AuGaSe₂(101) in P4₂/m, tetragonal, film 4.4 angstroms in thickness | PBEsol | CBM depth below vacuum: 3.9 eV